Computed values

formula  space group  case  theory  remark  isotropic ⁶⁹Ga hyperfine coupling a [MHz]  axial ⁶⁹Ga hyperfine coupling b (A∥ = a + 2b) [MHz]
wurtzite GaN  P6_3mc  defect pair of a substitutional Fe impurity at the Ga site and a N self-interstitial, charge +2, spin 2, about C1 symmetry, nucleus: Ga with 4 N at 1.93 to 1.97 Å, 3.19 Å from the atom with the most spin  HSE06  may be spin-contaminated; the isotropic part lacks core polarization  8.40  1.25
beta-Ga2O3  -  substitutional Ca impurity at the Ga site, charge 0, spin 1/2, on the Ga site with 6 O at a mean 2.00 Å, about C1 symmetry, nucleus: Ga with 6 O at 1.94 to 2.07 Å, 2.07 Å from the atom with the most spin  HSE06  the isotropic part lacks core polarization  -44.1  -0.50